crystal, system, theory, remark, mean ICOHP of the intact back bonds to Pd before the modification (surface Pd bonded to 1 Cl of the added atoms) [eV], mean ICOHP of the intact back bonds to Pd after the modification (surface Pd bonded to 1 Cl of the added atoms) [eV]
"initially bare Pd(111), after adsorbing 1.3 Cl per nm²", 0.79 nm² cell, r2SCAN+rVV10, from a provisional projection; its electronic state is in doubt; r2SCAN+rVV10's magnetism here may be an artefact, -0.91, -0.83